DFT (PBEsol) predicts that Fe4/Rh(111) (unreacted with the surface) (remark: the same calculation in r2SCAN+rVV10 missed its lab check) has a heaped or upright form energy, taken relative to the flat-lying form of 1.06 eV.

r2SCAN+rVV10 gives a 6-atom Mg cluster on Ta(110) (unreacted with the surface) (remark: this method missed its lab check; a larger cell may hold a lower, longer shape) a heaped or upright form energy, taken relative to the flat-lying form of 1.03 eV.

RPBE gives Zn_2 cluster on the clean TaC(100) surface (unreacted with the surface) (remark: the same calculation in r2SCAN+rVV10 missed its lab check) a heaped or upright form energy, taken relative to the flat-lying form of 0.27 eV.

r2SCAN+rVV10 predicts that a 5-atom Mn cluster on Si(111), with one CH3 on each top Si atom (unreacted with the surface) (remark: this method missed its lab check; may include a change of the surface itself; rests on an intact structure that is metastable against reacting with the surface; the flat form may be barely stable, or a saddle; its magnetic state differs between methods) has a heaped or upright form energy, taken relative to the flat-lying form of -1.11 eV.

r2SCAN+rVV10 gives 4-atom Mn cluster on a free-standing MoS₂ monolayer with 1/16 of the top-layer S atoms removed (unreacted with the surface) (remark: this method missed its lab check; its magnetic state differs between methods; the flat form isn't level) a heaped or upright form energy, taken relative to the flat-lying form of 0.09 eV.

DFT (PBEsol) gives Sn_3/1T-HfS₂ (monolayer) (unreacted with the surface) (remark: the same calculation in r2SCAN+rVV10 missed its lab check) a heaped or upright form energy, taken relative to the flat-lying form of 0.65 eV.

rev-vdW-DF2 predicts that Ti_4 cluster on monolayer MoTe₂ (unreacted with the surface) (remark: the same calculation in r2SCAN+rVV10 missed its lab check; rests on an intact structure that is metastable against reacting with the surface) has a heaped or upright form energy, taken relative to the flat-lying form of -0.32 eV.

HSE06+D3(BJ)//r2SCAN+rVV10 predicts that a 6-atom Ti cluster on bare monoclinic HfO2(-111) (unreacted with the surface) (remark: the same calculation in r2SCAN+rVV10 missed its lab check; rests on an intact structure that is metastable against reacting with the surface; the flat form isn't level) has a heaped or upright form energy, taken relative to the flat-lying form of -0.65 eV.